Computed values

K3Cl2I (P-6m2, No. 187), at 6 GPa
functional: PBEsol
electron effective mass: 0.43 m₀

ScInBi2O6 (R3), +6.75% shear strain between [0001] and [11-20]
functional: PBE
remark: doubtful
electron effective mass: 0.82 m₀